Calculated properties

- VZn2Al (space group P4/mmm): r²SCAN crystal density 6.313 g/cm3, average nearest-neighbour interatomic distance 2.665 Å, a-axis lattice constant 3.769 Å, cell length c 3.864 Å, average V-site bond length (12 nearest neighbors) 2.688 Å
- WTaSiC$_{3}$ (space group P3m1): r²SCAN crystal density 9.586 g/cm3, average nearest-neighbour interatomic distance 1.980 Å, a-axis lattice constant 3.185 Å, cell length c 8.457 Å, average W-site bond length (4 nearest neighbors) 2.056 Å
- PtLaAsF (space group P4/nmm): r²SCAN crystal density 9.834 g/cm3, average nearest-neighbour interatomic distance 2.601 Å, a-axis lattice constant 4.070 Å, cell length c 8.723 Å, average Pt-site bond length (4 nearest neighbors) 2.601 Å
- RuMoV$_{2}$ (space group Fm$\bar{3}$m): r²SCAN crystal density 8.989 g/cm3, average nearest-neighbour interatomic distance 2.617 Å, a-axis lattice constant 6.045 Å, average V-site bond length (8 nearest neighbors) 2.617 Å
- Cu$_{2}$Mg$_{2}$Eu$_{3}$P$_{4}$ (space group P$\bar{3}$m1): PBEsol crystal density 5.796 g/cm3, average nearest-neighbour interatomic distance 2.588 Å, a-axis lattice constant 4.095 Å, cell length c 14.90 Å, first-shell ⟨d⟩ at the Eu site 3.048 Å
- Si6CSn4Ge (space group P1): r²SCAN crystal density 4.481 g/cm3, average nearest-neighbour interatomic distance 2.281 Å, a-axis lattice constant 5.633 Å, lattice constant b 6.893 Å, cell length c 8.020 Å, mean nearest-neighbour (NN) distance of germanium for a coordination number of 4 2.449 Å
- Al$_{4}$RhLaSi$_{2}$ (space group P4/mmm): r²SCAN crystal density 4.653 g/cm3, average nearest-neighbour interatomic distance 2.548 Å, a-axis lattice constant 4.247 Å, cell length c 8.030 Å, average La-site bond length (16 nearest neighbors) 3.319 Å
- In$_{3}$S$_{2}$ (space group R$\bar{3}$m): r²SCAN crystal density 5.465 g/cm3, average nearest-neighbour interatomic distance 2.761 Å, a-axis lattice constant 3.905 Å, cell length c 28.20 Å, first-shell ⟨d⟩ at the In site 2.897 Å
- K2NiF4-type Rb2ZnF4 (space group I4/mmm): r²SCAN crystal density 4.436 g/cm3, average nearest-neighbour interatomic distance 2.261 Å, a-axis lattice constant 4.134 Å, cell length c 13.68 Å, average Zn-site bond length (6 nearest neighbors) 2.050 Å; vs experiment: a = 4.104, c = 13.28 Å (K2NiF4 type)
- SnPdPtMg (space group F$\bar{4}$3m): r²SCAN crystal density 11.03 g/cm3, average nearest-neighbour interatomic distance 2.791 Å, a-axis lattice constant 6.445 Å, average Sn-site bond length (8 nearest neighbors) 2.791 Å
- SiGe$_{3}$S$_{4}$Se$_{4}$ (space group P1): HSE06 crystal density 3.643 g/cm3, average nearest-neighbour interatomic distance 2.236 Å, a-axis lattice constant 6.184 Å, lattice constant b 6.188 Å, cell length c 8.264 Å, mean nearest-neighbour (NN) distance of germanium for a coordination number of 4 2.299 Å
- BaAg2P4 (space group Fddd): HSE06 crystal density 4.866 g/cm3, average nearest-neighbour interatomic distance 2.435 Å, a-axis lattice constant 6.683 Å, lattice constant b 8.609 Å, cell length c 22.63 Å, average Ag-site bond length (2 nearest neighbors) 2.418 Å
- MoNbW$_{8}$ (space group P$\bar{1}$): r²SCAN crystal density 17.17 g/cm3, average nearest-neighbour interatomic distance 2.739 Å, a-axis lattice constant 5.272 Å, lattice constant b 5.273 Å, cell length c 6.350 Å, mean nearest-neighbour (NN) distance of molybdenum for a coordination number of 8 2.754 Å
- LaRbS₂ (space group P3̄m1): r²SCAN crystal density 3.836 g/cm3, average nearest-neighbour interatomic distance 3.048 Å, a-axis lattice constant 4.270 Å, cell length c 7.910 Å, average La-site bond length (6 nearest neighbors) 2.919 Å
- TlCdP$_{3}$O$_{6}$ (space group R3): r²SCAN crystal density 4.466 g/cm3, average nearest-neighbour interatomic distance 1.739 Å, a-axis lattice constant 9.381 Å, cell length c 7.401 Å, average P-site bond length (2 nearest neighbors) 1.577 Å
- FeRuO$_{3}$ (space group Amm2): PBEsol (remark: not the ground state) crystal density 5.932 g/cm3, average nearest-neighbour interatomic distance 1.911 Å, a-axis lattice constant 3.151 Å, lattice constant b 3.925 Å, cell length c 9.277 Å, average Ru-site bond length (6 nearest neighbors) 2.014 Å